ScLa₂AlO₆ [#148] was studied in r2SCAN (remark: doubtful), where its harmonic average of the effective mass of holes over crystal directions equals 1.052 m_0. Within PW91, BaSrHf2O6 [Imm2] (remark: doubtful) is found to have a harmonic average of the effective mass of holes over crystal directions of 2.298 m_0. Within LAK, PtZnO₂ [#129] (remark: doubtful) is found to have a harmonic average of the effective mass of holes over crystal directions of 0.453 m_0. Within PBEsol, YLuNi₂Sb₂ [#115] (remark: doubtful: the gap is so narrow that the bands may be inverted) is found to have a harmonic average of the effective mass of holes over crystal directions of 0.247 m_0. Within GLLB-SC, ordered SnSe₁.₇₅S₀.₂₅ [#160] (remark: doubtful) is found to have a harmonic average of the effective mass of holes over crystal directions of 0.740 m_0. MgCdIn4S8 [F-43m] was studied in PBE, where its harmonic average of the effective mass of holes over crystal directions equals 1.167 m_0. A sheet of ε-InSe [P-6m2] (3 layers) was studied in optB88-vdW, where its harmonic average of the effective mass of holes over crystal directions equals 1.539 m_0. ordered Sn₀.₂₅Ge₀.₂₅Si₀.₅O₂ [#5] was studied in r2SCAN, where its harmonic average of the effective mass of holes over crystal directions equals 3.430 m_0, its frequency of the highest optical mode at Γ in the computed cell equals 1101 cm-1 and its ΔE_mix vs. C2221 SnSiO₄ and C2221 GeSiO₄ equals 0.704 meV/atom.